Al3In4P5Sb2 (Cm), neutral aluminum vacancy (VAl) (site 3 of 3), 42-atom host supercell; PBEsol (remark: doubtful); theoretical largest energy gap near the Fermi level: 0.283 eV
Al11CaRh (P-1), neutral aluminum vacancy (VAl) (next to 9 Al, 2 Ca and 1 Rh), 26-atom host supercell; HSE06; mean density of states in a window of roughly ±0.4 eV centred on E_F: 0.315 states/eV per atom
B2KO6Ta (Pmn21), substitutional nitrogen on the oxygen site (NO) (site 2 of 4), 1 out of 24; DD-r²SCANH; theoretical E_LUMO − E_HOMO: 4.297 eV; M_tot per cell: 1 Bohr magnetons; maximum spin magnetic moment on a single atom: 0.708 Bohr magnetons
AlLa5Ni2 (Fmmm), substitutional iron on the nickel site (FeNi), 1 out of 8; PBEsol; length of lattice vector a: 11.11 Å; lattice constant b: 11.10 Å; cell length c: 13.40 Å; average distance from the impurity site to the 9 nearest atoms: 2.912 Å; volumetric strain based on volume per atom: -0.141 %
BaO6Ru2 (P-31m); r2SCAN; cell volume per atom: 14.8 Å3/atom
delafossite CuLaO2; HISS; theoretical largest energy gap near the Fermi level: 4.436 eV; theoretical E_LUMO − E_HOMO: 4.436 eV
cuprite (cuprous oxide), substitutional rhenium on the copper site (ReCu), 1 out of 16; HSE06 (remark: doubtful); energy of substitution: 3.82 eV
trivanadium tetrasulfide(110) surface (C2/m), film 15.3 angstroms in thickness; PBEsol (remark: not the ground state); net magnetic moment μ: 0.31 μB/atom
AlInPSb(001) surface (P21/m), film 9.7 angstroms in thickness; HSE06; mean density of states in a window of roughly ±0.2 eV centred on E_F: 0.340 states/eV per atom
1T-hafnium diselenide, 2D form, thickness of 4 layers; r2SCAN; E_vac − E_VBM: 5.87 eV
OS5Si2Sr2 (I4/mmm); PBEsol (remark: doubtful: the cell and its end members may not have kept one structure); excess enthalpy over a mechanical mixture of Pm-3m SrSiO3 and Pm-3m SrSiS3: 42.44 meV atom⁻¹
Se6TaTe2W3 (Pmm2); LDA; mean density of states in a window of roughly ±0.4 eV centred on E_F: 0.294 states/eV per atom
C3GeSi2 (Cm); r2SCAN; ρ: 4.209 g/cm3; mean NN distance: 1.897 Å; length of lattice vector a: 31.17 Å; lattice constant b: 3.129 Å; cell length c: 5.416 Å; cell angle beta (conventional cell): 100.0 °
Ca3Mo2O10Pb (Pmm2); r²SCAN+rVV10; onset energy of strong light absorption (abs. coeff. 10/μm): 3.095 eV; reflectivity at 589 nm: 13.87 %; 589 nm refractive index: 2.187; optical extinction coefficient at a wavelength of 589 nm: 0.000; 193 nm refractive index: 2.029; optical extinction coefficient at a wavelength of 193 nm: 0.878
InRhO3 (Pnma); HSE06; cell volume per atom: 10.9 Å3/atom
CoIr2Ti4(10-11) surface (R-3m), film 10.9 angstroms in thickness; r2SCAN (remark: doubtful); mean NN distance: 2.525 Å; extent of the slab's atomic coordinates along the surface normal: 9.950 Å; shortest interatomic distance d_min: 2.392 Å
NaCl-type lithium iodide(110) surface, film 4.2 angstroms in thickness; PBEsol; surface energy: 0.17 J/m²
PtPdCu6 (P4/mmm), neutral Cu-on-Pd antisite, 32-atom cell; r²SCAN+SOC; mean density of states in a window of roughly ±0.4 eV centred on E_F: 0.368 states/eV per atom
Ir2K3O6 (R-3), neutral iridium vacancy (VIr) (site 1 of 3), 44 atoms per supercell, pure elements as reference; TM (remark: doubtful: it includes the strain energy of another functional's geometry); formation energy: 2.09 eV
MoSe3TeW (P-3m1), substitutional bismuth on the tellurium site (BiTe), 1 out of 8; TM (remark: doubtful: it includes the strain energy of another functional's geometry); energy of substitution: 1.53 eV
orthorhombic iridium monosilicide(010) surface, film 8.1 angstroms in thickness; PBEsol; mean density of states in a window of roughly ±0.2 eV centred on E_F: 0.589 states/eV per atom
CdInPSe (R3m), (11-20) surface, 8.4 Å film; r2SCAN; conduction band minimum below the vacuum level: 4.04 eV
In2N4NbTa (P-6m2); r2SCAN; mean density of states in a window of roughly ±0.4 eV centred on E_F: 0.058 states/eV per atom
Ge2HfTaV2 (P4mm), neutral hafnium vacancy (Vac_Hf), 24-atom host supercell; HSE06; mean density of states in a window of roughly ±0.4 eV centred on E_F: 0.396 states/eV per atom